Calculated properties

We ran r²SCAN+rVV10 on a top Al atom (originally bonded to 4 F and 2 O) carrying 2 Me2amd (the surface has 2 F fewer; Me2amd = N,N'-dimethylacetamidinate) on amorphous AlOF (in a rebuilt form of the surface, 1.39 nm² cell) (remark: a state may be metastable; one site of one small amorphous model) and found that its Bader charge of the Al atom is 2.59 e, its total Bader charge of the ligands is -1.60 e, its outward displacement of the Al atom is 0.11 Å, its d$_{min}$(Al–surface) is 1.80 Å and its number of surface atoms still bonded to the Al atom is 4.

When a top Al atom (originally bonded to 5 F) carrying 1 NH3 on α-AlF3(11-20) (1.39 nm² cell) is calculated with r²SCAN+rVV10, the Bader charge of the Al atom is 2.63 e, the total Bader charge of the ligands is 0.06 e, the outward displacement of the Al atom is 0.16 Å, the d$_{min}$(Al–surface) is 1.84 Å and the number of surface atoms still bonded to the Al atom is 4.

When a top Al atom (originally bonded to 2 O and 2 F) carrying 1 Me2amd (the surface has 1 F fewer; Me2amd = N,N'-dimethylacetamidinate) on amorphous Al2O3 with 7.2 F per nm² (1.11 nm² cell) is calculated with r²SCAN+rVV10 (remark: one patch of a glass that a learned potential made; the surface is metastable, as it has a lower form), the Bader charge of the Al atom is 2.58 e, the total Bader charge of the ligands is -0.79 e, the outward displacement of the Al atom is 0.55 Å, the d$_{min}$(Al–surface) is 1.77 Å and the number of surface atoms still bonded to the Al atom is 2.

When a neutral Al atom on Ga's site in clean (110) face of GaAs (A = 1.35 nm² per surface cell) is calculated with r²SCAN+rVV10, the Bader charge of the Al atom (in the top atomic layer) is 1.95 e, the Bader charge of the Al atom (in the second atomic layer) is 2.07 e, the Bader charge of the Al atom (in the third atomic layer) is 2.09 e, the Bader charge of the Al atom (in the fourth atomic layer) is 2.10 e and the Bader charge of the Al atom (in the sixth atomic layer) is 2.10 e.

We ran r²SCAN on the Al interstitial in anatase O$_2$Ti (space group I4$_1$/amd) and found that its net atomic charge of Al from Bader analysis, defect charge state +3 is 2.58 e.

When the Al interstitial in C-type Dy$_2$O$_3$ is calculated with r²SCAN (remark: this charge state isn't settled), the net atomic charge of Al from Bader analysis, defect charge state 0 is 1.34 e and the net atomic charge of Al from Bader analysis, defect charge state -1 is 0.34 e.